Computed values

* YIrZn (Cmcm, No. 63), Y_Zn^{0} center, 36-atom supercell: HSE06 density of states within about 0.4 eV of the Fermi level 0.383 states/eV per atom
* Au6Ag2Ge (Cmmm, No. 65): PBEsol (remark: doubtful: the cell's symmetry or starting geometry may have kept it from a lower structure) density of states within about 0.4 eV of the Fermi level 0.331 states/eV per atom